Calculated properties

Crystal; Symmetry; Functional; avg. NN distance at the Pd site (7 neighbors) [angstrom]
Fe2PdNiB4; Pm; LDA; 2.216